First-principles data

[ωB97X-D3(BJ)] the reactant complex of the gas-phase protolysis AlF3 + CH3CH2OH → Al(CH3CH2O)F2 + HF, singlet: length of the Al–F bond that is cleaved in the reaction = 1.66 Å, Mayer bond order for the aluminum–fluorine bond that undergoes cleavage in the reaction = 1.06, length of the H–O bond that is cleaved in the reaction = 0.97 Å, Mayer bond order for the hydrogen–oxygen bond that undergoes cleavage in the reaction = 0.93, distance between the Al and O atoms that become bonded in the reaction = 1.91 Å, Mayer bond order of the new Al–O bond made by the reaction = 0.56